Calculated properties

PBEsol predicts that Ti$_{5}$Sn$_{2}$H$_{8}$ (P4/mmm) has a net magnetic moment of 0.00 μB/atom.
r2SCAN+U gives VOF (Pnma) a net magnetic moment of 0.67 μB/atom.
r²SCAN predicts that TiCrTc$_{2}$ (Fm$\bar{3}$m) has a net magnetic moment of 0.00 μB/atom.
r2SCAN+rVV10 gives CdIn$_{2}$GeN$_{4}$ (I$\bar{4}$2m) a net magnetic moment of 0.00 μB/atom.
HSE06 gives K$_{3}$Li$_{4}$Lu$_{7}$SnO$_{16}$ (R3m) a net magnetic moment of 0.00 μB/atom.
HSE06 gives NaGaI$_{4}$ (I$\bar{4}$) a net magnetic moment of 0.00 μB/atom.
MS2 predicts that Y$_{2}$Rh$_{3}$Cu (R$\bar{3}$m) has a net magnetic moment of 0.00 μB/atom.
r²SCAN predicts that Sc$_{4}$TiN$_{4}$ (I4/m) has a net magnetic moment of 0.00 μB/atom.